Task: estimate the LDA result for antifluorite Mg2Ge (Fm-3m).
Answer: bulk modulus 56 GPa
As measured, it has a bulk modulus of 54.6 GPa (Voigt average from measured stiffnesses).

Task: estimate the PET-MAD-S 1.6 (machine-learned potential) result for SnCd4SeTe4 (I4/mmm).
Answer: bulk modulus 50 GPa

Task: estimate the r²SCAN result for CoRu2Sb (Fm-3m, cubic).
Answer: bulk modulus 227 GPa

Q: What does GGA-PBEsol give for In4PAs3 (Amm2)?
A: The bulk modulus is 58 GPa.

Q: What does EAM (force field) give for Ni8Al (I4/mmm)?
A: The bulk modulus is 156 GPa.

Q: What does PET-OMat-S (machine-learned potential) give for Cd2InVAs4 (I-4, tetragonal)?
A: The bulk modulus is 50 GPa.

Task: estimate the GGA-PBEsol result for Nb4Mn4Ni4Zn3Ga (P-43m, cubic).
Answer: bulk modulus 206 GPa

Q: What does PET-OMat-S (machine-learned potential) give for Mo2Ag2CuAl3 (P4mm, tetragonal)?
A: The bulk modulus is 133 GPa.

Task: estimate the HSE result for ZrIn2Ga (I4/mmm, tetragonal).
Answer: bulk modulus 93 GPa

Q: What does SevenNet-l3i5 (machine-learned potential) give for Sr2AsCl (R-3m)?
A: The bulk modulus is 31 GPa.

Q: What does SevenNet-l3i5 (machine-learned potential) give for Sr2Ir4CuSb3 (P-4m2)?
A: The bulk modulus is 113 GPa.

Q: What does PET-MAD-S 1.6 (machine-learned potential) give for HgGe3C2 (P3m1, trigonal)?
A: The bulk modulus is 101 GPa.

Task: estimate the GGA-PBEsol result for AuSnSb (F-43m, cubic).
Answer: bulk modulus 79 GPa

Q: What does GGA-PBEsol give for BaTeH6 (C2, monoclinic)?
A: The bulk modulus is 23 GPa.

Task: estimate the GAM result for Zr2ZnAl (Pmmm, orthorhombic).
Answer: bulk modulus 108 GPa

Task: estimate the Stillinger-Weber (force field) result for Cd3Zn3S2Se4 (Pm).
Answer: bulk modulus 66 GPa